First-principles data

When PdSnF6 (space group R-3) (T = 300 K) is calculated with r2SCAN, the phonon frequency at which cumulative κ_lat reaches 50% of the total is 47 cm^-1 and the phonon frequency at which cumulative κ_lat reaches 90% of the total is 103 cm^-1. When BaMg2P2 (space group P-3m1) (T = 300 K) is calculated with r2SCAN+rVV10, the phonon frequency at which cumulative κ_lat reaches 50% of the total is 56 cm^-1 and the phonon frequency at which cumulative κ_lat reaches 90% of the total is 198 cm^-1. We ran r2SCAN on calcium titanate-type MgAl2O4 (T = 600 K) and found that its phonon frequency at which cumulative κ_lat reaches 50% of the total is 171 cm^-1 and its phonon frequency at which cumulative κ_lat reaches 90% of the total is 491 cm^-1. We ran r2SCAN on KBiP2S6 (space group P2_1) (T = 300 K) and found that its phonon frequency at which cumulative κ_lat reaches 50% of the total is 23 cm^-1 and its phonon frequency at which cumulative κ_lat reaches 90% of the total is 58 cm^-1. We ran r2SCAN+rVV10 on CoNb2S6 (space group P-1) (T = 600 K) and found that its phonon frequency at which cumulative κ_lat reaches 50% of the total is 76 cm^-1 and its phonon frequency at which cumulative κ_lat reaches 90% of the total is 195 cm^-1. We ran r2SCAN+U on Bi2NiO6 (space group Pnnm) (T = 300 K) and found that its phonon frequency at which cumulative κ_lat reaches 50% of the total is 60 cm^-1 and its phonon frequency at which cumulative κ_lat reaches 90% of the total is 112 cm^-1. When CaAg2O4 (space group I41/a) (at 600 K) is calculated with r2SCAN, the phonon frequency at which cumulative κ_lat reaches 50% of the total is 65 cm^-1 and the phonon frequency at which cumulative κ_lat reaches 90% of the total is 158 cm^-1. We ran r2SCAN on Ag2FeSiS4 (space group Pc) (T = 300 K) and found that its phonon frequency at which cumulative κ_lat reaches 50% of the total is 23 cm^-1 and its phonon frequency at which cumulative κ_lat reaches 90% of the total is 116 cm^-1. We ran r2SCAN+U on ZnCr2O4 (space group Fd-3m) (T = 300 K) and found that its phonon frequency at which cumulative κ_lat reaches 50% of the total is 74 cm^-1 and its phonon frequency at which cumulative κ_lat reaches 90% of the total is 234 cm^-1. We ran r2SCAN+U on FeCrIrO6 (space group P-31c) (at 600 K) and found that its phonon frequency at which cumulative κ_lat reaches 50% of the total is 74 cm^-1 and its phonon frequency at which cumulative κ_lat reaches 90% of the total is 200 cm^-1. When BeP2 (space group C2/c) (T = 300 K) is calculated with r2SCAN, the phonon frequency at which cumulative κ_lat reaches 50% of the total is 106 cm^-1 and the phonon frequency at which cumulative κ_lat reaches 90% of the total is 203 cm^-1. We ran r2SCAN on Ca3AlP3 (space group Pnma) (T = 300 K) and found that its phonon frequency at which cumulative κ_lat reaches 50% of the total is 73 cm^-1 and its phonon frequency at which cumulative κ_lat reaches 90% of the total is 192 cm^-1.